Within r²SCAN+rVV10, Ag3Ga2P3 [P-4m2] is found to have a volume of 18.5 Å³/atom.
Within DFT (r2SCAN), Zr5Co3C [P4/mmm] is found to have a volume of 16.7 Å³/atom.
C3PtTi2W2 [P6_3/mmc, No. 194] was studied in DFT-PBEsol, where its volume equals 11.4 Å³/atom.
Within r²SCAN+U, MnIr2O5 [Pmn21] is found to have a volume of 10.7 Å³/atom.
CuO5SeTi [P2_1/c, No. 14] was studied in r²SCAN+rVV10, where its volume equals 12.2 Å³/atom.
FeNiTi2 [Fm-3m, No. 225] (non-spin-polarized) was studied in DFT (r2SCAN), where its volume equals 13.0 Å³/atom.
Within DFT (r2SCAN), O6S2Sr4 [P1, No. 1] is found to have a volume of 17.5 Å³/atom.
Within r²SCAN+rVV10, MgOSn [C2/m, No. 12] is found to have a volume of 15.5 Å³/atom.
Within DFT (r2SCAN), AuPdPt2 [P2/m, No. 10] is found to have a volume of 15.7 Å³/atom.
Ni4TaV [P4/mmm, No. 123] was studied in DFT (r2SCAN), where its volume equals 12.1 Å³/atom.
Fe2Al2Si3 [I4/mmm] was studied in DFT (r2SCAN), where its volume equals 13.3 Å³/atom.
Within r²SCAN+U, Sc2GaTiO5 [Cm] is found to have a volume of 13.4 Å³/atom.